First-principles data

According to r2SCAN with spin–orbit coupling, Sc3Mn2Co7 in R-3m, rhombohedral has a MCA constant of 0.027 MJ/m³ and a magnetocrystalline anisotropy (MCA) of 0.0031 meV per magnetic atom.
According to r2SCAN+rVV10, CsCoUS3 in Cmcm, orthorhombic has a N(E_F) of 0.26 per eV per atom and a Sommerfeld parameter γ from the bare DOS at E_F of 3.72 mJ/(mol K²).
According to DFT-r2SCAN, ZrCoSi in Cmcm, orthorhombic (remark: The state that began with all its spins parallel has lost its moments, and lies 4.2 meV per spin above this order in r2SCAN, which is far less than parallel spins do in the model. So its spins don't follow the model, and none of these values can be relied on) has a θ_CW of -205 K.
At the DFT-r2SCAN level, KEuIrH6 in F-43m (at 300 K) shows a four-phonon percentage of the total scattering rate of heat-carrying phonons of 29 and a percentage contribution of tunneling to thermal conductivity of 1.